Q: What does ωB97M-V/C-PCM//B3LYP-D4 give for H3O⁺-mediated Si–N bond hydrolysis in SiF3–N(CH3)SiH3 (SiCN cluster model) in aqueous solution (3 additional explicit water molecules, 1 M etchant, associative mechanism) (remark: this method missed its lab check)?
A: The reactant-complex free energy at 25 °C, referenced to the free reactants is 41.5 kJ mol⁻¹, the free energy of intermediate 1 (adduct) at 25 °C with respect to the separated reactants is 72.2 kJ mol⁻¹, the ΔG‡(TS2, H transfer) measured from the separated reactants at 25 °C is 74.0 kJ mol⁻¹, the G_rel of intermediate 2 (adduct, 25 °C, reference: reactants at infinite separation) is 21.7 kJ mol⁻¹, the ΔG(INT3, adduct) vs. separated reactants at 25 °C is 11.3 kJ mol⁻¹ and the ΔG of the product complex vs. separated reactants (25 °C) is -38.5 kJ mol⁻¹.

Q: What does LC-ωPBE-D3(BJ)/SMD//B3LYP-D4 give for H2O2-mediated Sc–O bond scission in the Sc2O3 model cluster ScF2(H2O)-OSc(OH)2(H2O) in water without cleavage of the etchant's O–O bond (1 M etchant, 3 more waters treated explicitly, bond from the metal to the incoming group forms first) (remark: this method missed its lab check; includes the metal's uptake of water; the metal may hold too few waters; forms with a further bridge, which can be much lower, were left out)?
A: The reactant-complex free energy at 25 °C, referenced to the free reactants is -67.5 kJ mol⁻¹, the free energy of the Sc–O bond-forming transition state TS1 relative to the isolated reactants at 25 °C is -43.5 kJ mol⁻¹, the Gibbs energy change at 25 °C from the separated reactants to the first intermediate (bond uncleaved, metal bearing a new group other than water) is -75.3 kJ mol⁻¹, the ΔG(IM2) relative to isolated reactants (bond unbroken, new metal-bound group other than H₂O, T = 25 °C) is -80.9 kJ mol⁻¹, the ΔG of INT3 vs. separated reactants (bond intact, new ligand other than H2O on the metal, 25 °C) is -79.6 kJ mol⁻¹ and the free energy of the Sc–O bond-breaking transition state TS4 relative to the isolated reactants at 25 °C is -37.4 kJ mol⁻¹.

Q: What does r2SCAN-D4/SMD//B3LYP-D4 give for Ta–O bond cleavage in TaO(OH)2-OTaO(OH)2 (a cluster model of Ta2O5) by aqueous NH2OH attacking through its O atom (1 M etchant, 3 more waters treated explicitly, bond from the metal to the incoming group forms first) (remark: this method missed its lab check; includes the metal's uptake of water; the metal may hold too few waters; forms with a further bridge, which can be much lower, were left out)?
A: The reactant-complex free energy at 25 °C, referenced to the free reactants is -78.6 kJ mol⁻¹, the free energy of TS1 (Ta–O formation with H transfer) relative to the isolated reactants at 25 °C is -71.0 kJ mol⁻¹, the Gibbs energy change at 25 °C from the separated reactants to the first intermediate (bond uncleaved, metal bearing a new group other than water) is -111.8 kJ mol⁻¹, the ΔG‡(TS2, H transfer) measured from the separated reactants at 25 °C is -89.1 kJ mol⁻¹, the ΔG(IM2) relative to isolated reactants (bond unbroken, new metal-bound group other than H₂O, T = 25 °C) is -85.9 kJ mol⁻¹ and the free energy of the third transition state (Ta-O bond breaking) with respect to the isolated reactants at 25 °C is -50.6 kJ mol⁻¹.

Task: estimate the LC-ωPBE-D3(BJ)/SMD//B3LYP-D4 result for F⁻-mediated splitting of Ti(OH)3-OTi(OH)3 (TiO2 model cluster) at its Ti–O bond under aqueous conditions (1 M etchant, 4 more waters treated explicitly, bond from the metal to the incoming group forms first) (remark: this method missed its lab check; includes the metal's uptake of water; the metal may hold too few waters; forms with a further bridge, which can be much lower, were left out).
Answer: reactant-complex free energy at 25 °C, referenced to the free reactants 6.5 kJ mol⁻¹, free energy of the Ti–F bond-forming transition state TS1 relative to the isolated reactants at 25 °C 17.3 kJ mol⁻¹, ΔG(INT) relative to isolated reactants (bond unbroken, new metal-bound group other than H₂O, T = 25 °C) -16.2 kJ mol⁻¹, ΔG of TS2 vs. separated reactants (Ti–O cleavage, 25 °C) 19.3 kJ mol⁻¹ and ΔG of the product complex vs. separated reactants (25 °C) 11.3 kJ mol⁻¹

Q: What does LC-ωPBE-D3(BJ)/SMD//B3LYP-D4 give for the cleavage of the Si–O bond by H3PO4 in water for the Si(OH)3-OSi(OH)3 cluster model of SiO2 (6 additional explicit water molecules, 1 M etchant, associative mechanism) (remark: this method missed its lab check)?
A: The reactant-complex free energy at 25 °C, referenced to the free reactants is 3.3 kJ mol⁻¹, the free energy of the Si–O bond-forming transition state TS1 relative to the isolated reactants at 25 °C is 63.2 kJ mol⁻¹, the relative Gibbs energy of the intermediate adduct (25 °C, separated reactants taken as zero) is 52.4 kJ mol⁻¹, the G(TS2) − G(separated reactants) for Si–O bond breaking with H transfer at 25 °C is 64.7 kJ mol⁻¹ and the ΔG of the product complex vs. separated reactants (25 °C) is 18.2 kJ mol⁻¹.

Task: estimate the LC-ωPBE-D3(BJ)/SMD//B3LYP-D4 result for the cleavage of the In–P bond by HF in water for the In(OH)2(H2O)-PH2 cluster model of InP (1 M etchant, 4 more waters treated explicitly, bond from the metal to the incoming group forms first) (remark: this method missed its lab check; includes the metal's uptake of water; the metal may hold too few waters).
Answer: reactant-complex free energy at 25 °C, referenced to the free reactants -19.6 kJ mol⁻¹, free energy of activation for step 1 (hydrogen transfer) relative to the separate reactants at 25 °C 31.4 kJ mol⁻¹, Gibbs free energy of Int-1 referenced to reactants at infinite separation, bond whole, no new group besides water on the metal, T = 25 °C -2.3 kJ mol⁻¹, ΔG of TS2 vs. separated reactants (In–F formation, 25 °C) 23.8 kJ mol⁻¹, ΔG(IM2) relative to isolated reactants (bond unbroken, new metal-bound group other than H₂O, T = 25 °C) -11.9 kJ mol⁻¹ and free energy of the third transition state (In-P bond breaking) with respect to the isolated reactants at 25 °C -0.4 kJ mol⁻¹

Q: What does PBE0-D3(BJ)/SMD//B3LYP-D4 give for the aqueous scission of the scandium–nitrogen bond in ScF2(H2O)-NHSc(OH)2(H2O) (a molecular model for ScN) by HF in the presence of H3O⁺ (3 additional explicit water molecules, 1 M preassociated etchant, incoming ligand binds to the metal first) (remark: this method missed its lab check; includes the metal's uptake of water; the metal may hold too few waters; forms with a further bridge, which can be much lower, were left out)?
A: The reactant-complex free energy at 25 °C, referenced to the free reactants is -136.2 kJ mol⁻¹, the free energy of the Sc–F bond-forming transition state TS1 relative to the isolated reactants at 25 °C is -112.6 kJ mol⁻¹, the ΔG(INT) relative to isolated reactants (bond unbroken, new metal-bound group other than H₂O, T = 25 °C) is -159.2 kJ mol⁻¹, the G(TS2) − G(separated reactants) for Sc–N bond breaking with H transfer at 25 °C is -110.5 kJ mol⁻¹ and the ΔG of the product complex vs. separated reactants (25 °C) is -231.4 kJ mol⁻¹.

Q: What does r2SCAN-D4/SMD//B3LYP-D4 give for the aqueous cleavage of the Si-N bond of Si(NHSiH3)2(OH)-NHSiH3 (a cluster model of silicon nitride) by acetic acid (3 further explicit waters, etchant at 1 mol/L, associative path) (remark: this method missed its lab check)?
A: The reactant-complex free energy at 25 °C, referenced to the free reactants is 16.4 kJ mol⁻¹, the free energy of the Si–O bond-forming transition state TS1 relative to the isolated reactants at 25 °C is 49.8 kJ mol⁻¹, the relative Gibbs energy of the intermediate adduct (25 °C, separated reactants taken as zero) is 19.7 kJ mol⁻¹, the ΔG of TS2 vs. separated reactants (Si–N cleavage, 25 °C) is 36.5 kJ mol⁻¹ and the ΔG of the product complex vs. separated reactants (25 °C) is -0.9 kJ mol⁻¹.

Q: What does DLPNO-CCSD(T)/CBS//B3LYP-D4 plus ωB97M-V/SMD solvation give for the aqueous cleavage of the Si-O bond of SiF3-OSi(OH)3 (a cluster model of SiO2) by OH⁻ (no further explicit waters, etchant at 1 mol/L, associative path) (remark: this method missed its lab check; with so few waters the separated reactants lie too high, so the etchant seems too reactive)?
A: The reactant-complex free energy at 25 °C, referenced to the free reactants is -63.4 kJ mol⁻¹, the free energy of TS1 (Si–O formation with H transfer) relative to the isolated reactants at 25 °C is -54.2 kJ mol⁻¹, the relative Gibbs energy of the intermediate adduct (25 °C, separated reactants taken as zero) is -128.5 kJ mol⁻¹, the G(TS2) − G(separated reactants) for Si–O bond breaking with H transfer at 25 °C is -43.6 kJ mol⁻¹ and the ΔG of the product complex vs. separated reactants (25 °C) is -90.6 kJ mol⁻¹.

Q: What does PBE0-D3(BJ)/SMD//B3LYP-D4 give for H2O2-mediated Al–O bond scission in the Al2O3 model cluster AlF2(H2O)-OAl(OH)2(H2O) in water without cleavage of the etchant's O–O bond (1 M etchant, 3 more waters treated explicitly, bond from the metal to the incoming group forms first) (remark: this method missed its lab check; includes the metal's uptake of water; the metal may hold too few waters; forms with a further bridge, which can be much lower, were left out)?
A: The reactant-complex free energy at 25 °C, referenced to the free reactants is -28.9 kJ mol⁻¹, the Gibbs energy change at 25 °C from the separated reactants to the first intermediate (bond uncleaved, metal bearing a new group other than water) is -23.2 kJ mol⁻¹, the G_rel of the 2nd TS (2 H transfers, T = 25 °C, zero at isolated reactants) is -1.1 kJ mol⁻¹ and the ΔG(IM2) relative to isolated reactants (bond unbroken, new metal-bound group other than H₂O, T = 25 °C) is -10.5 kJ mol⁻¹.

Task: estimate the LC-ωPBE-D3(BJ)/SMD//B3LYP-D4 result for the cleavage of the Ge–O bond by H3PO4 in water for the Ge(OH)3-OGe(OH)3 cluster model of GeO2 (1 explicit waters beyond the reactants, c(etchant) = 1 mol/L, associative) (remark: this method missed its lab check).
Answer: reactant-complex free energy at 25 °C, referenced to the free reactants -8.2 kJ mol⁻¹, free energy of TS1 (Ge–O formation with H transfer) relative to the isolated reactants at 25 °C 18.7 kJ mol⁻¹, free energy of intermediate 1 (adduct) at 25 °C with respect to the separated reactants 14.5 kJ mol⁻¹, G_rel of intermediate 2 (adduct, 25 °C, reference: reactants at infinite separation) 10.9 kJ mol⁻¹, G_rel of the 3rd TS (2 H transfers, T = 25 °C, separated reactants as reference) 32.7 kJ mol⁻¹ and ΔG(INT3, adduct) vs. separated reactants at 25 °C 24.6 kJ mol⁻¹

Task: estimate the ωB97M-V/SMD//B3LYP-D4 result for the reaction of H3PO4 with SiF-O in water that breaks its Si-O bond at a corner of the prism Si6O9, on the edge between the two triangles, with H at the other corners (cluster model of SiO2) (3 additional explicit water molecules, 1 M etchant, associative mechanism) (remark: this method missed its lab check).
Answer: reactant-complex free energy at 25 °C, referenced to the free reactants 29.8 kJ mol⁻¹, free energy of the Si–O bond-forming transition state TS1 relative to the isolated reactants at 25 °C 47.1 kJ mol⁻¹, free energy of intermediate 1 (adduct) at 25 °C with respect to the separated reactants 37.5 kJ mol⁻¹, Gibbs energy change from the separated reactants to transition state 2 (formation of the Si–O bond accompanied by hydrogen transfer) at 25 °C 49.6 kJ mol⁻¹, G_rel of intermediate 2 (adduct, 25 °C, reference: reactants at infinite separation) 44.0 kJ mol⁻¹ and ΔG(INT3, adduct) vs. separated reactants at 25 °C 63.8 kJ mol⁻¹